Simulation summary

Q: What does ωB97M-V//ωB97X-D3(BJ) give for the gas-phase dissociation Pd(OH)(hfac)⁺ → Pd(hfac) + OH⁺ (hfac: hexafluoroacetylacetonato) (remark: not checked against measurements)?
A: The 0 K dissociation energy is 5.90 eV.

Q: What does DFT-HSE06 give for C on the O site next to W on the Hf site in HfO$_4$Zr (space group Pc) (polar orthorhombic phase, Hf and Zr in alternate (001) planes, charge -1, spin 1/2, on the O site with 1 Hf and 2 Zr at a mean 2.11 Å, about C1 symmetry, nucleus: O with 1 W at 2.02 Å, 1 Zr at 2.15 Å and 1 Hf at 2.16 Å, 2.02 Å from the atom with the most spin)?
A: The Fermi contact hyperfine coupling a$_{iso}$ of ¹⁷O is 1.25 MHz, the ¹⁷O anisotropic hfi parameter (A∥ − a)/2 is -5.02 MHz, the ¹⁷O quadrupolar coupling constant C$_Q$ is 2.58 MHz, the η$_{EFG}$ is 0.84, the ∫(ρ↑ − ρ↓) dV over the atom's Voronoi cell is 0.048 electrons and the integrated p spin density inside the atomic PAW sphere is 0.013 electrons.